trigonal W2TiSiC4 in P3m1, #156, germanium-on-carbon substitution (next to 4 W), 1-in-16 replacement | DFT (PBEsol) (remark: doubtful: the average over energy may be far from the value at the Fermi level itself, and can even change the other way) | density of states within about 0.4 eV of the Fermi level 0.486 states/eV per atom